First-principles data

| Formula | Case | Theory | Remark | Energy of the activated complex (ref. charge-neutral passivated site alone and free H$_{2}$O) [eV] |
|---|---|---|---|---|
| •Ga≡N3 defect near the interface of SiO$_{2}$ on polar-face Al$_{0.25}$Ga$_{0.75}$N | 0.6 Å into the Al0.25Ga0.75N from interface 1, the metal face, (0001), of Al0.25Ga0.75N against SiO2, total charge 0, reaction: among the atoms of Ga-H + H2O, a step that breaks Ga-H, Ga-O and O-H and forms Al-O, Ga-O and H-H | HISS | one path at one site in one model; a more direct path may be much lower; may include a change elsewhere in the stack; not checked against measurements | -0.16 |
| near-interface Si dangling-bond defect backed by one Si and two O in SiO$_{2}$ on Si(110) | 1.4 Å into the amorphous SiO2 from interface 1, total charge 0, reaction: Si-F + H2O → Si-OH + HF | HSE06 | one path at one site in one model; a route with other bond changes is lower; not checked against measurements | 1.63 |